With r2SCAN+rVV10, we obtain for P (No. 12) a magnetic moment per atom of 0.0 μ_B/atom. With r2SCAN+rVV10, we obtain for SrZrP2 (R-3m) a magnetic moment per atom of 0.0 μ_B/atom. With DFT-r2SCAN, we obtain for NiMn5 (No. 38) a magnetic moment per atom of 0.0 μ_B/atom. With r2SCAN+rVV10, we obtain for Zn2O5S (No. 12) a magnetic moment per atom of 0.0 μ_B/atom. With r2SCANh, we obtain for GaCsP (No. 71) a magnetic moment per atom of 0.0 μ_B/atom. With r2SCAN+rVV10, we obtain for Ga16In15RuSb32 (No. 5) (remark: the magnetic order is undecided) a magnetic moment per atom of 0.0 μ_B/atom. Calculations on Zr3C2 (No. 166) with DFT-PBEsol yield a magnetic moment per atom of 0.0 μ_B/atom. With DFT-PBEsol, we obtain for PdDy2Tb (No. 62) (remark: 4f moments left out) a magnetic moment per atom of 0.0 μ_B/atom. Calculations on Ti8C5 (No. 166) with DFT-r2SCAN yield a magnetic moment per atom of 0.0 μ_B/atom. With PBE0, we obtain for BaSrZrSnO6 (F-43m) a magnetic moment per atom of 0.0 μ_B/atom. Calculations on AlGa31O48 (No. 146) with B3LYP yield a magnetic moment per atom of 0.0 μ_B/atom. Calculations on GeXe15N16H16O48F32 (Cm) with r2SCAN+D4 yield a magnetic moment per atom of 0.0 μ_B/atom.